Computed values

gallium(III) arsenide (GaAs) in F-43m, cubic, Mn substituting for Ga at the As core of the full 60° dislocation, Burgers vector 1/2⟨110⟩, line along ⟨110⟩, glide plane (111), core structure: glide set, with a 5/7 ring and a single period, one defect per 16.0 Å of line / HSE06 on r²SCAN geometries (remark: the same calculation in r2SCAN missed its lab check in Si; includes the potential of a charged line, which depends on the cell) / binding energy to the dislocation (positive if they attract, Fermi level 0.17 eV above the valence band) 1.19 eV / binding energy to the dislocation (positive if they attract, Fermi level 1.08 eV above the valence band) 0.61 eV